Calculated properties

Calculations on K2PbSnAs2 (space group P3m1) with rev-vdW-DF2 yield an electron effective mass m* of 0.20 m0. With DFT-PBEsol, we obtain for MnReIr8 (space group P4/m) a bulk elastic modulus of 346 GPa. With DFT-HSE06, we obtain for Ba2CaIn2Sb4 (space group C2/m) a computed band-gap energy of 0.0 eV. Calculations on a BaIrGeO6(11-20) slab (space group P312) (d_slab = 5.1 Å) with DFT-HSE06 (remark: not the ground state) yield a total magnetic moment per atom of 0.1 μB per atom. Calculations on manganese incorporated on the iron sublattice (Mn_Fe) (next to 4 Co, 4 Fe and 4 Ni) in Fe5CoPd2Ni2 (space group P4/mmm) (dopant: Mn, 5%) with DFT-PBEsol yield an electronic density of states near the Fermi level (within about 0.4 eV) of 0.913 states/eV per atom, a DOS spin polarization near EF of -51.54 %, a total spin magnetic moment of the cell of 70.51 Bohr magnetons and a largest single-site spin moment (m_max) of 3.036 Bohr magnetons. With HISS, we obtain for a La2GaN3(001) slab (space group C2/c) (d_slab = 17.8 Å) a computed lowest direct bandgap of 2.946 eV. With DFT-r2SCAN, we obtain for Zr2V3Ir (space group P63/mmc) a V/N of 17 Å³ per atom. With DFT-HSE06, we obtain for LiFeSn2O6 (space group C2/c) (remark: not the ground state) a computed band-gap energy of 3.4 eV. With SevenNet-0 (machine-learned potential), we obtain for HfTa (space group Pm-3m) a V/N of 20 Å³ per atom. With DFT-PBEsol, we obtain for antimony incorporated on the arsenic sublattice (Sb_As) in Sc3AsTe3 (space group P21/m) (substituted fraction x = 1/4) an electronic density of states near the Fermi level (within about 0.4 eV) of 0.244 states/eV per atom. Calculations on lead incorporated on the silver sublattice (Pb_Ag) in SrLa2Ag2Al7 (space group C2/m) (substituted fraction x = 1/6) with DFT-HSE06 yield a ΔE_sub of 0.7 eV. Calculations on a free-standing 2D crystal of Sn3Se4 (space group R-3m) (2-layer stack) with DFT-HSE06 (remark: doubtful) yield an E_vac − EF of 5.2 eV. With DFT-r2SCAN, we obtain for a V3S4(110) slab (space group C2/m) (d_slab = 9.2 Å) (remark: not the ground state; doubtful) a total magnetic moment per atom of 0.5 μB per atom. With DFT-HSE06, we obtain for Au substituting for Ga in V2GaC (space group P63/mmc) (1 in 8) an electronic density of states near the Fermi level (within about 0.4 eV) of 0.409 states/eV per atom. With DFT-HSE06, we obtain for a Ca2SnS4(100) slab (space group Pbam) (d_slab = 17.6 Å) a computed lowest direct bandgap of 1.702 eV. With DFT-r2SCAN, we obtain for a neutral Al-on-Ga antisite (4-fold site) in Ba2ZnGa3Al4 (space group P-4m2) (30-atom cell) an average outward displacement of the defect's nearest neighbors of 0.031 Å and a largest displacement of a host atom of 0.072 Å.